Relaxed structures from a DFT study of interstitial H in amorphous In-Sn oxide (In:Sn = 5:1)

They can include metastable forms and reference structures, such as a clean host or a free molecule. Learned potentials proposed many of the starting structures, and made any amorphous part.

A periodic cell (HIn50O95Sn10, charge +1), relaxed in r2SCAN:
156
Lattice="12.6684 0 0 0 12.6684 0 0 0 12.6684" pbc="T T T"
O 3.473 6.766 0.054
In 7.847 3.904 0.152
O 6.625 5.61 0.236
Sn 10.127 11.133 0.176
In 7.484 7.513 0.303
In 3.105 11.746 0.509
O 3.505 9.599 0.604
O 6.539 12.554 0.573
In 1.599 5.78 0.686
O 9.1 9.386 0.742
O 12.228 4.849 0.934
In 4.698 5 1.024
O 6.038 8.834 1.142
O 1.107 1.766 1.293
O 9.214 6.643 1.286
O 11.651 8.13 1.271
In 7.179 10.632 1.257
In 5.353 1.352 1.383
O 10.613 1.242 1.535
O 5.976 3.365 1.574
In 0.627 9.586 1.593
O 11.505 10.785 1.628
In 12.467 0.138 1.65
O 2.769 4.436 1.74
O 1.66 7.66 1.74
O 8.935 11.679 1.745
In 10.604 3.327 1.945
In 3.94 8.004 1.94
O 1.552 11.507 1.918
O 4.004 0.01 2.221
O 8.509 2.899 2.157
In 11.392 6.336 2.204
In 1.234 3.39 2.603
O 4.904 6.33 2.635
In 8.807 0.76 2.733
In 10.259 9.357 2.741
O 6.695 1.263 3.233
O 6.55 11.051 3.248
O 10.209 4.962 3.28
O 0.505 5.551 3.29
O 8.243 8.75 3.259
Sn 6.947 3.321 3.436
In 8.68 6.69 3.428
In 2.425 0.088 3.616
O 12.011 2.977 3.581
O 0.271 9.2 3.645
O 0.239 0.177 3.79
O 10.617 7.529 3.926
O 7.287 5.287 3.951
In 1.219 7.409 3.987
O 3.197 8.055 4.026
O 10.665 10.797 4.133
O 1.964 2.254 4.176
O 5.176 3.691 4.284
Sn 6.998 9.611 4.524
In 5.713 12.536 4.49
In 5.077 5.852 4.639
In 0.065 10.921 4.736
O 9.196 0.345 4.772
In 11.786 4.793 4.756
O 5.951 7.993 4.996
O 3.923 0.636 5.093
O 8.115 3.025 5.138
O 2.172 11.105 5.063
In 12.627 1.702 5.24
In 3.622 2.783 5.251
In 3.916 9.117 5.602
O 5.403 10.617 5.59
O 0.1 6.691 5.727
O 3.315 5.01 5.843
Sn 9.894 11.304 5.847
O 8.529 7.041 5.897
In 8.231 4.924 6
O 8.074 10.375 6.027
O 0.292 3.771 6.249
In 10.647 7.426 6.162
O 6.739 0.415 6.332
O 10.391 5.093 6.342
O 11.844 12.135 6.256
Sn 8.701 1.501 6.357
O 10.687 2.218 6.521
O 6.206 5.418 6.545
O 10.867 9.553 6.525
O 1.481 1.048 6.769
In 2.729 11.876 6.925
In 1.472 5.557 6.952
O 4.408 7.47 6.953
In 6.643 7.509 7.059
O 4.109 2.64 7.283
O 3.027 9.77 7.366
O 9.373 12.493 7.419
In 6.435 11.175 7.454
Sn 11.404 3.748 7.739
In 4.565 4.783 7.739
O 7.643 2.453 7.81
In 5.718 1.451 7.925
O 4.449 12.268 8.032
In 12.459 0.339 8.065
In 2.021 2.513 8.254
O 1.718 7.225 8.265
O 6.286 9.273 8.267
O 10.8 7.436 8.414
O 2.555 4.498 8.519
O 12.595 2.337 8.643
O 12.589 5.239 8.571
Sn 3.474 8.185 8.552
In 11.082 9.63 8.553
O 7.536 6.85 8.857
O 1.538 12.004 8.943
O 9.911 4.208 8.985
O 7.284 12.19 9.171
O 5.721 3.822 9.318
O 11.371 11.738 9.331
O 4.321 6.37 9.366
Sn 12.653 7.087 9.431
O 9.213 10.128 9.353
Sn 9.285 12.21 9.454
In 9.402 6.154 9.65
O 0.094 9.113 9.581
In 8.197 3.05 9.72
O 9.645 1.506 9.867
In 7.55 8.893 9.929
O 5.331 1.021 9.977
In 3.381 12.552 9.997
O 2.907 2.082 10.095
O 3.528 9.089 10.307
In 2.787 5.338 10.463
In 6.135 5.798 10.49
H 10.089 9.878 10.719
O 8.043 4.857 10.77
In 0.323 11.21 10.783
Sn 4.942 2.715 10.931
O 11.271 6.299 10.938
O 1.292 6.788 11.001
O 8.819 7.631 11.136
O 6.16 7.777 11.194
In 6.589 12.401 11.194
O 12.313 2.375 11.423
O 10.827 9.817 11.39
O 6.961 2.436 11.524
In 11.914 4.361 11.545
O 7.006 10.32 11.516
O 4.479 11.546 11.498
O 9.056 12.287 11.541
O 4.488 4.567 11.555
O 1.883 12.57 11.627
O 1.503 4.276 11.733
In 10.515 1.441 11.828
In 2.295 8.403 11.845
In 5.088 9.483 11.792
In 1.717 2.084 11.97
O 0.927 9.847 12.211
O 11.714 12.35 12.217
In 10.448 7.883 12.318
O 3.995 1.87 12.515
O 9.954 3.47 12.506

A periodic cell (HIn50O95Sn10, charge +1), relaxed in HSE06:
156
Lattice="12.6684 0 0 0 12.6684 0 0 0 12.6684" pbc="T T T"
In 7.854 3.888 0.146
O 3.462 6.765 0.077
Sn 10.117 11.163 0.2
O 6.657 5.58 0.307
In 7.465 7.49 0.293
In 3.071 11.707 0.484
O 6.474 12.509 0.529
O 3.517 9.579 0.591
In 1.623 5.782 0.71
O 9.097 9.431 0.763
O 12.256 4.889 0.934
In 4.718 4.991 1.037
O 6.056 8.831 1.125
O 1.092 1.789 1.275
O 9.219 6.691 1.274
O 11.634 8.157 1.271
In 7.172 10.635 1.258
In 5.344 1.33 1.365
O 10.632 1.259 1.577
O 5.962 3.331 1.593
In 0.6 9.604 1.584
O 11.489 10.813 1.645
In 12.474 0.159 1.66
O 2.782 4.433 1.746
O 1.642 7.686 1.721
O 8.898 11.736 1.725
In 3.912 8.001 1.946
O 1.532 11.511 1.92
In 10.61 3.335 1.953
O 3.951 0.021 2.147
O 8.519 2.902 2.175
In 11.427 6.365 2.2
In 1.261 3.382 2.595
O 4.859 6.328 2.655
In 8.843 0.774 2.769
In 10.254 9.363 2.754
O 6.717 1.244 3.224
O 10.242 4.982 3.241
O 0.521 5.607 3.283
O 8.255 8.735 3.285
O 6.529 11.015 3.25
Sn 6.956 3.298 3.435
In 8.702 6.681 3.391
In 2.452 0.09 3.615
O 12.05 3.022 3.572
O 0.271 9.235 3.64
O 0.255 0.222 3.8
O 7.323 5.274 3.932
O 10.617 7.526 3.928
In 1.213 7.457 3.999
O 3.172 8.134 4.018
O 1.99 2.279 4.181
O 10.661 10.789 4.152
O 5.207 3.702 4.291
Sn 7.004 9.596 4.527
In 5.765 12.522 4.505
In 5.12 5.835 4.64
In 11.811 4.833 4.734
In 0.066 10.967 4.707
O 9.193 0.341 4.801
O 3.988 0.682 4.99
O 5.959 7.985 5.007
O 2.15 11.175 5.088
In 0.028 1.763 5.23
In 3.661 2.782 5.239
O 8.094 3.015 5.165
In 3.963 9.088 5.621
O 5.417 10.602 5.6
O 0.113 6.696 5.724
O 3.334 5.017 5.856
O 8.527 7.027 5.925
Sn 9.901 11.292 5.867
In 8.24 4.927 5.972
O 8.073 10.396 5.999
O 0.282 3.783 6.232
In 10.632 7.417 6.17
O 6.738 0.392 6.348
O 10.402 5.09 6.295
O 11.84 12.063 6.289
Sn 8.707 1.494 6.38
O 10.681 2.214 6.523
O 6.214 5.413 6.543
O 10.797 9.523 6.559
O 1.47 1.049 6.775
In 1.467 5.544 6.948
O 4.438 7.487 6.984
In 2.666 11.816 6.989
In 6.661 7.492 7.075
O 4.112 2.632 7.269
O 3.008 9.727 7.354
In 6.461 11.163 7.448
O 9.376 12.485 7.438
Sn 11.387 3.753 7.714
In 4.557 4.766 7.726
O 7.623 2.39 7.838
In 5.693 1.423 7.916
O 4.41 12.266 8.03
In 12.432 0.341 8.052
O 1.692 7.212 8.244
O 6.368 9.27 8.246
In 2.005 2.505 8.254
O 10.791 7.414 8.42
O 2.541 4.481 8.513
O 12.569 5.231 8.549
O 12.575 2.337 8.608
Sn 3.436 8.148 8.551
In 11.068 9.614 8.565
O 9.854 4.223 8.9
O 7.531 6.835 8.876
O 1.521 12.006 8.943
O 7.287 12.163 9.179
O 5.706 3.833 9.314
O 4.299 6.342 9.347
O 11.374 11.745 9.344
Sn 12.639 7.066 9.426
O 9.235 10.129 9.399
Sn 9.283 12.207 9.475
O 0.058 9.08 9.594
In 8.198 3.047 9.71
In 9.4 6.144 9.658
O 9.635 1.504 9.888
In 7.561 8.883 9.936
O 5.327 1.028 9.972
In 3.364 12.574 9.998
O 2.896 2.079 10.083
O 3.529 9.02 10.307
In 6.138 5.789 10.445
In 2.795 5.317 10.461
H 10.119 9.91 10.746
O 8.04 4.848 10.768
In 0.298 11.232 10.802
Sn 4.963 2.726 10.929
O 11.27 6.288 10.94
O 1.307 6.78 10.967
O 8.82 7.628 11.142
O 6.161 7.74 11.195
In 6.534 12.346 11.164
O 12.319 2.407 11.415
O 10.835 9.841 11.433
O 6.96 2.46 11.515
O 6.973 10.291 11.486
O 4.435 11.508 11.456
O 9.065 12.284 11.544
In 11.946 4.384 11.576
O 4.514 4.58 11.556
O 1.871 12.585 11.623
O 1.525 4.283 11.748
In 10.533 1.459 11.819
In 2.277 8.389 11.847
In 5.08 9.446 11.784
In 1.725 2.093 11.966
O 0.966 9.883 12.21
O 11.706 12.376 12.239
In 10.422 7.911 12.333
O 4.007 1.896 12.491
O 9.962 3.465 12.53

A periodic cell (HIn50O95Sn10, charge -1), relaxed in r2SCAN:
156
Lattice="12.6684 0 0 0 12.6684 0 0 0 12.6684" pbc="T T T"
Sn 10.165 10.96 0.069
In 7.784 3.924 0.18
O 6.607 5.703 0.21
In 7.705 7.553 0.343
O 3.64 9.506 0.531
In 3.001 11.599 0.507
O 6.659 0.062 0.712
O 9.431 9.082 0.717
In 1.431 5.937 0.844
O 12.3 7.511 0.861
O 12.047 4.594 1.045
In 4.609 5.093 1.01
O 6.192 8.89 1.09
O 1.052 1.671 1.324
In 7.016 10.755 1.372
In 5.245 1.407 1.465
O 9.119 6.453 1.462
O 10.493 1.157 1.641
O 5.879 3.45 1.571
O 11.517 10.543 1.614
In 12.393 0.04 1.721
In 0.669 9.432 1.657
O 8.97 11.445 1.699
O 2.664 4.521 1.774
In 10.496 3.275 2.025
O 2.023 7.766 2.011
O 1.514 11.406 1.978
O 8.397 2.912 2.111
In 4.185 8.215 2.119
O 3.948 12.621 2.147
In 11.184 6.286 2.158
In 1.126 3.376 2.538
In 8.621 0.617 2.699
O 4.881 6.364 2.669
In 10.005 9.494 2.805
O 0.387 5.569 3.22
O 6.576 1.365 3.278
O 8.045 8.774 3.295
Sn 6.882 3.422 3.435
O 10.127 4.938 3.432
O 6.877 11.378 3.412
In 2.421 0.037 3.587
O 11.968 2.944 3.616
In 8.589 6.704 3.586
O 0.341 9.141 3.737
O 4.84 9.384 3.685
O 0.239 0.11 3.83
O 10.539 7.633 3.807
In 1.198 7.3 4.048
O 1.942 2.22 4.104
O 7.14 5.344 4.056
O 10.665 10.817 4.192
O 5.071 3.685 4.302
Sn 6.737 9.706 4.523
In 5.799 0 4.701
In 4.741 5.817 4.704
O 3.103 7.381 4.743
O 9.147 0.342 4.758
In 11.722 4.764 4.801
In 0.053 10.864 4.797
O 8.166 3.04 4.997
O 3.886 0.593 5.097
O 2.198 11.048 5.08
In 12.648 1.695 5.239
In 3.546 2.711 5.278
H 6.488 8.121 5.315
In 3.694 9.288 5.452
O 12.627 6.624 5.74
O 5.413 10.79 5.784
O 8.571 6.936 5.936
Sn 9.855 11.297 5.91
O 3.27 4.831 5.977
O 8.023 10.43 6.025
O 0.326 3.76 6.236
In 8.156 4.786 6.175
In 10.643 7.446 6.209
Sn 8.784 1.602 6.301
O 11.847 12.083 6.299
O 6.787 0.667 6.502
O 10.803 2.191 6.501
O 10.355 5.004 6.487
O 6.126 5.452 6.596
O 10.811 9.554 6.641
O 1.495 1.043 6.768
O 4.672 7.74 6.831
In 1.502 5.529 6.927
In 2.766 11.903 6.958
In 6.759 7.532 7.157
O 4.031 2.54 7.309
O 3.006 9.804 7.358
O 9.38 12.601 7.413
O 8.088 2.998 7.62
In 6.548 11.176 7.556
Sn 11.439 3.741 7.78
In 4.596 4.654 7.821
In 12.496 0.325 8.074
In 5.66 1.442 8.11
O 1.843 7.25 8.105
O 4.454 12.277 8.118
In 2.037 2.521 8.313
O 10.826 7.443 8.449
Sn 3.607 8.204 8.445
O 6.37 9.298 8.421
O 0 5.272 8.47
O 2.606 4.5 8.644
O 12.633 2.33 8.669
In 11.005 9.635 8.745
O 7.658 6.851 8.901
O 1.558 12.003 8.956
O 9.076 10.264 9.103
O 5.788 3.405 9.186
O 7.293 12.419 9.187
O 10.217 4.165 9.336
O 4.459 6.346 9.299
Sn 0.092 7.109 9.299
O 11.371 11.801 9.364
Sn 9.309 12.263 9.443
O 0.177 9.128 9.483
In 8.265 3.079 9.709
In 9.503 6.125 9.698
O 9.64 1.525 9.903
In 7.725 8.94 10.008
In 3.358 12.5 10.07
O 5.258 0.908 10.159
O 2.898 2.068 10.165
O 3.661 9.058 10.241
In 2.81 5.365 10.593
In 6.186 5.923 10.565
O 7.998 4.857 10.743
O 1.364 6.883 10.825
In 0.269 11.145 10.845
O 11.399 6.273 10.881
Sn 4.938 2.666 10.985
O 9.002 7.633 11.162
O 6.319 7.871 11.227
O 11.034 9.879 11.262
In 6.707 12.515 11.301
O 12.282 2.309 11.454
O 6.971 2.398 11.537
O 4.623 4.572 11.451
In 11.837 4.299 11.574
O 7.114 10.438 11.583
O 4.502 11.555 11.615
O 9.098 12.283 11.555
O 1.847 12.544 11.648
In 5.197 9.543 11.734
O 1.411 4.338 11.821
In 2.408 8.39 11.779
In 10.479 1.4 11.91
In 1.667 2.085 12.013
In 10.85 7.982 12.089
O 1.113 9.873 12.281
O 11.701 12.318 12.336
O 9.862 3.397 12.498
O 3.931 1.999 12.602
O 3.317 6.59 12.551

A periodic cell (HIn50O95Sn10, charge -1), relaxed in HSE06:
156
Lattice="12.6684 0 0 0 12.6684 0 0 0 12.6684" pbc="T T T"
Sn 10.167 10.996 0.091
In 7.792 3.907 0.156
O 6.631 5.684 0.232
In 7.699 7.557 0.352
O 3.655 9.471 0.538
In 2.967 11.561 0.49
O 6.568 0.01 0.645
O 9.42 9.138 0.718
In 1.46 5.936 0.922
O 12.288 7.558 0.85
In 4.629 5.088 1.014
O 12.055 4.636 1.053
O 6.219 8.912 1.1
O 1.036 1.697 1.309
In 5.235 1.39 1.441
In 7.022 10.776 1.381
O 9.145 6.523 1.467
O 5.857 3.424 1.581
In 0.654 9.447 1.649
O 11.512 10.573 1.627
In 12.402 0.069 1.735
O 10.516 1.192 1.713
O 8.955 11.504 1.698
O 2.689 4.508 1.807
In 10.512 3.307 2.018
O 2.023 7.79 2.014
O 1.498 11.413 1.992
O 8.409 2.97 2.086
O 3.899 12.635 2.081
In 11.201 6.33 2.154
In 4.182 8.23 2.155
In 1.157 3.359 2.538
In 8.688 0.645 2.746
O 4.87 6.373 2.672
In 10.003 9.501 2.808
O 6.636 1.348 3.241
O 0.414 5.637 3.194
O 8.061 8.773 3.32
Sn 6.897 3.414 3.412
O 10.168 4.962 3.404
O 6.86 11.357 3.416
In 2.457 0.033 3.596
O 12.008 2.989 3.609
In 8.612 6.709 3.579
O 0.369 9.17 3.734
O 4.845 9.386 3.718
O 10.545 7.648 3.802
O 0.265 0.146 3.851
O 7.197 5.323 4.037
O 1.954 2.238 4.121
In 1.214 7.341 4.071
O 10.682 10.814 4.193
O 5.109 3.719 4.3
Sn 6.746 9.697 4.525
In 5.856 0.005 4.71
In 4.729 5.825 4.702
O 3.12 7.418 4.746
O 9.155 0.329 4.79
In 11.754 4.8 4.773
In 0.073 10.898 4.762
O 3.972 0.671 4.954
O 8.166 3.003 4.981
O 2.212 11.085 5.12
In 0.036 1.753 5.235
In 3.588 2.73 5.237
H 6.497 8.124 5.33
In 3.739 9.303 5.501
O 12.631 6.625 5.732
O 5.467 10.796 5.819
O 8.573 6.907 5.949
Sn 9.897 11.281 5.918
O 3.268 4.848 5.969
O 8.07 10.432 5.98
In 8.151 4.769 6.129
O 0.322 3.772 6.225
In 10.633 7.415 6.228
Sn 8.798 1.596 6.315
O 11.856 11.977 6.35
O 10.369 4.979 6.432
O 6.779 0.663 6.539
O 10.83 2.146 6.517
O 6.112 5.451 6.577
O 10.759 9.506 6.652
O 1.446 1.017 6.795
In 1.496 5.509 6.934
O 4.682 7.767 6.873
In 2.587 11.809 7.078
In 6.762 7.504 7.174
O 3.992 2.553 7.27
O 2.959 9.749 7.378
O 9.363 12.574 7.421
In 6.714 11.143 7.514
O 8.139 3.028 7.583
Sn 11.422 3.749 7.757
In 4.591 4.635 7.811
In 12.413 0.359 8.074
In 5.54 1.379 8.086
O 1.813 7.227 8.093
O 4.256 12.337 8.146
In 2.022 2.512 8.304
O 6.467 9.293 8.382
O 12.651 5.266 8.456
O 10.814 7.417 8.454
Sn 3.565 8.147 8.457
O 12.618 2.35 8.65
O 2.6 4.484 8.646
In 11.006 9.626 8.724
O 7.645 6.832 8.924
O 1.446 11.983 9.011
O 5.773 3.341 9.138
O 9.101 10.247 9.142
O 7.287 12.361 9.181
O 10.177 4.178 9.277
O 4.46 6.309 9.285
Sn 0.073 7.083 9.304
O 11.339 11.811 9.376
O 0.132 9.086 9.498
Sn 9.298 12.246 9.465
In 8.245 3.084 9.666
In 9.496 6.118 9.712
O 9.596 1.518 9.899
In 7.725 8.926 10.015
O 2.884 2.061 10.147
In 3.305 12.524 10.092
O 5.252 0.889 10.158
O 3.669 8.968 10.251
In 2.811 5.341 10.606
In 6.189 5.926 10.563
O 7.984 4.843 10.729
O 1.386 6.873 10.788
O 11.398 6.271 10.893
In 0.246 11.163 10.86
Sn 4.964 2.66 10.968
O 9.007 7.633 11.172
O 6.323 7.853 11.246
O 11.07 9.914 11.317
In 6.655 12.452 11.262
O 12.287 2.344 11.439
O 4.646 4.568 11.428
O 6.966 2.42 11.519
O 7.081 10.41 11.537
In 11.878 4.327 11.616
O 4.431 11.5 11.573
O 9.097 12.28 11.558
In 5.186 9.518 11.738
O 1.823 12.568 11.668
In 2.398 8.362 11.793
In 10.488 1.427 11.867
O 1.43 4.337 11.852
In 1.671 2.095 12.008
In 10.835 8.011 12.092
O 1.166 9.906 12.279
O 11.681 12.366 12.362
O 9.881 3.393 12.501
O 3.944 2.019 12.57
O 3.293 6.556 12.565

A periodic cell (In50O95Sn10), relaxed in r2SCAN:
155
Lattice="12.6684 0 0 0 12.6684 0 0 0 12.6684" pbc="T T T"
Sn 10.226 10.952 0.066
In 7.841 3.929 0.207
O 6.62 5.671 0.243
In 7.726 7.501 0.262
O 3.721 9.567 0.507
In 3.072 11.636 0.473
O 6.715 0.059 0.655
O 9.492 9.068 0.729
O 12.396 7.486 0.846
In 4.635 5.04 1.037
In 1.533 6.016 0.951
O 12.091 4.524 1.113
O 6.246 8.835 1.074
In 7.092 10.726 1.235
O 1.108 1.657 1.32
In 5.308 1.385 1.427
O 9.192 6.422 1.357
O 10.534 1.128 1.635
O 5.916 3.417 1.59
O 11.573 10.557 1.607
In 12.433 0.038 1.704
In 0.743 9.469 1.661
O 9.009 11.419 1.709
O 2.692 4.515 1.807
In 10.524 3.237 2.029
In 4.3 8.159 1.994
O 1.576 11.437 1.952
In 11.238 6.264 2.12
O 2.11 7.863 2.133
O 8.431 2.876 2.168
O 4.01 12.615 2.159
In 1.141 3.37 2.526
In 8.66 0.603 2.677
O 4.835 6.298 2.693
In 10.076 9.487 2.799
O 0.42 5.627 3.201
O 6.605 1.335 3.268
O 8.079 8.744 3.308
O 6.759 11.322 3.272
O 10.134 4.932 3.386
In 8.622 6.686 3.437
Sn 6.877 3.384 3.457
In 2.433 0.073 3.556
O 11.991 2.951 3.622
O 0.262 9.181 3.716
O 0.267 0.122 3.816
O 10.546 7.604 3.77
O 5.08 8.827 3.871
O 7.227 5.322 4.002
O 1.977 2.232 4.103
In 1.144 7.373 4.083
O 10.671 10.835 4.185
O 5.083 3.7 4.322
Sn 6.792 9.732 4.443
In 5.758 12.627 4.609
In 4.645 5.843 4.717
O 9.126 0.317 4.755
In 11.716 4.803 4.759
In 0.069 10.899 4.799
O 2.95 7.306 4.986
O 2.234 11.018 5.049
O 3.878 0.566 5.116
In 12.656 1.702 5.235
O 8.038 3.032 5.15
In 3.58 2.687 5.314
In 3.696 9.241 5.436
O 12.578 6.639 5.737
O 5.406 10.704 5.676
O 8.441 7.117 5.888
Sn 9.851 11.273 5.9
O 3.26 4.777 5.996
In 8.136 4.933 6.002
O 8.013 10.316 5.983
O 0.267 3.778 6.196
In 10.594 7.461 6.212
Sn 8.717 1.529 6.335
O 11.864 12.151 6.274
O 6.785 0.445 6.4
O 10.275 5.117 6.39
O 10.681 2.247 6.492
O 6.133 5.476 6.563
O 10.833 9.57 6.635
O 1.544 1.093 6.747
O 4.788 7.79 6.758
In 1.498 5.558 6.879
In 2.811 11.911 6.925
In 6.788 7.521 7.229
O 3.062 9.8 7.348
O 4.16 2.552 7.356
O 9.377 12.529 7.412
In 6.486 11.146 7.518
Sn 11.414 3.759 7.715
O 7.712 2.505 7.837
In 4.603 4.674 7.818
In 5.821 1.434 8.029
In 12.534 0.33 8.073
O 1.859 7.257 8.068
O 4.524 12.255 8.079
In 2.05 2.535 8.312
O 12.643 5.279 8.425
Sn 3.642 8.193 8.409
O 6.39 9.292 8.439
O 10.838 7.453 8.453
O 12.621 2.35 8.608
O 2.59 4.512 8.623
In 11.049 9.636 8.748
O 7.681 6.807 8.93
O 1.625 12.044 8.899
O 10.024 4.169 9.078
O 9.124 10.233 9.119
O 7.303 12.319 9.203
O 4.43 6.402 9.261
Sn 0.121 7.107 9.269
O 5.793 3.811 9.375
O 11.414 11.793 9.357
O 0.224 9.124 9.473
Sn 9.324 12.237 9.455
In 9.533 6.108 9.713
In 8.267 3.061 9.771
O 9.672 1.503 9.917
O 5.32 1.045 10.048
In 7.766 8.925 10.009
In 3.423 12.555 10.014
O 2.915 2.108 10.163
O 3.68 9.087 10.201
In 6.205 5.824 10.508
In 2.801 5.361 10.571
O 8.1 4.864 10.828
O 1.401 6.888 10.795
In 0.312 11.147 10.842
O 11.424 6.218 10.878
Sn 4.951 2.744 10.979
O 9.057 7.65 11.153
O 6.335 7.813 11.184
In 6.68 12.519 11.25
O 11.103 9.861 11.272
O 12.341 2.322 11.427
O 4.585 11.597 11.531
O 6.969 2.435 11.558
O 4.534 4.617 11.557
O 7.14 10.412 11.602
O 9.143 12.247 11.56
O 1.911 12.54 11.604
In 11.949 4.311 11.672
In 2.435 8.415 11.735
In 5.22 9.525 11.654
In 10.536 1.391 11.887
O 1.466 4.366 11.881
In 1.718 2.083 12.013
In 10.905 7.962 12.091
O 1.164 9.887 12.283
O 11.758 12.321 12.318
O 9.91 3.367 12.517
O 3.98 1.956 12.571
O 3.354 6.724 12.663

A periodic cell (HIn50O95Sn10, charge +1), relaxed in r2SCAN:
156
Lattice="12.6684 0 0 0 12.6684 0 0 0 12.6684" pbc="T T T"
O 6.591 5.691 0.144
O 3.407 6.692 0.055
Sn 10.042 11.016 0.089
In 7.907 4.032 0.244
In 7.616 7.614 0.341
O 3.479 9.64 0.595
In 3.195 11.828 0.573
O 6.462 12.561 0.616
O 8.91 9.376 0.844
O 12.181 4.968 0.952
In 1.586 5.723 0.967
In 4.741 5.023 1.063
O 11.635 8.107 1.085
O 5.986 8.847 1.172
O 1.119 1.72 1.339
In 7.142 10.665 1.307
O 10.634 1.241 1.538
In 5.384 1.423 1.474
O 8.875 6.409 1.504
O 6.073 3.426 1.62
O 2.862 4.215 1.617
In 0.598 9.606 1.65
O 11.438 10.73 1.596
In 12.439 0.104 1.655
O 1.691 7.743 1.698
O 8.936 11.714 1.689
In 10.941 6.391 1.877
O 1.556 11.489 1.887
In 10.672 3.297 2.003
In 4.015 8.085 1.985
O 4.028 0.047 2.33
O 8.572 2.878 2.264
In 8.834 0.751 2.747
In 1.398 3.282 2.697
O 4.708 6.294 2.722
In 10.156 9.386 2.734
O 0.878 5.45 3.233
O 6.711 1.265 3.284
O 10.31 4.961 3.257
O 6.546 11.048 3.293
O 8.209 8.717 3.37
Sn 7.008 3.324 3.528
O 12.116 2.957 3.567
In 2.403 0.024 3.67
In 8.612 6.657 3.683
O 0.221 9.188 3.664
O 0.217 0.131 3.787
O 10.596 7.54 3.847
In 1.259 7.425 3.902
O 7.16 5.282 3.954
O 3.165 8.283 3.96
O 10.624 10.758 4.188
O 2.024 2.135 4.274
O 5.173 3.557 4.318
In 5.706 12.531 4.516
In 11.963 4.875 4.584
Sn 6.968 9.613 4.584
In 5.142 5.725 4.686
O 9.161 0.315 4.787
In 0.02 10.889 4.793
O 5.95 7.961 5.046
O 2.108 11.097 5.114
O 3.911 0.529 5.234
O 8.144 3.109 5.245
In 12.61 1.666 5.254
In 3.661 2.689 5.385
O 0.207 6.697 5.637
In 3.926 9.074 5.649
O 5.397 10.6 5.636
O 3.395 4.923 5.892
Sn 9.889 11.294 5.916
O 8.558 6.954 5.967
In 10.706 7.465 6.097
O 8.07 10.35 6.086
O 0.355 3.738 6.165
O 10.57 5.169 6.153
O 11.831 12.207 6.248
O 6.731 0.376 6.344
Sn 8.661 1.494 6.353
O 10.659 2.229 6.424
In 8.383 4.84 6.442
O 10.914 9.591 6.643
O 6.258 5.364 6.655
O 1.497 1.036 6.886
In 1.566 5.506 6.859
In 2.794 11.903 6.911
O 4.371 7.396 6.968
In 6.622 7.466 7.084
O 4.132 2.621 7.422
O 3.046 9.775 7.401
O 9.382 12.559 7.436
In 6.483 11.129 7.495
Sn 11.368 3.773 7.55
O 7.587 2.413 7.834
In 4.596 4.761 7.847
In 5.729 1.359 7.989
In 12.435 0.328 8.098
O 1.742 7.236 8.148
O 4.431 12.245 8.135
O 10.784 7.388 8.32
O 6.124 9.234 8.285
In 1.942 2.568 8.351
O 9.526 4.37 8.404
O 12.599 5.148 8.423
O 12.479 2.372 8.601
O 2.561 4.541 8.6
Sn 3.522 8.191 8.581
In 10.857 9.6 8.752
O 7.548 6.914 8.906
O 8.932 10.247 9.031
O 1.456 11.995 9.083
Sn 0.02 6.968 9.188
O 7.216 12.317 9.161
O 5.826 3.911 9.439
O 11.305 11.742 9.359
O 4.326 6.403 9.455
Sn 9.234 12.271 9.462
In 9.428 6.213 9.631
In 8.117 3.121 9.722
O 12.545 8.908 9.72
O 9.603 1.601 9.905
In 7.496 8.949 9.901
In 3.35 12.587 10.048
O 5.303 1.075 10.056
O 2.853 2.092 10.171
O 3.514 9.083 10.35
In 2.787 5.41 10.601
In 6.171 5.834 10.591
O 8.203 4.929 10.805
O 11.33 6.235 10.771
O 1.206 6.893 10.936
In 0.32 11.383 10.86
Sn 4.981 2.746 11.028
O 8.95 7.819 11.129
O 6.232 7.834 11.237
In 6.575 12.435 11.232
H 9.525 8.625 11.3
O 10.586 9.798 11.269
O 12.315 2.361 11.47
O 7 10.368 11.507
O 4.474 11.565 11.514
O 9.006 12.327 11.533
O 6.99 2.54 11.601
In 11.956 4.366 11.616
O 4.461 4.557 11.614
In 11.843 8.228 11.72
O 1.895 12.582 11.735
O 1.469 4.336 11.809
In 5.098 9.514 11.807
In 10.477 1.457 11.871
In 2.353 8.367 11.926
In 1.741 2.139 12.056
O 0.75 9.698 12.152
O 11.653 12.324 12.236
O 4.024 1.832 12.58
O 9.984 3.504 12.578
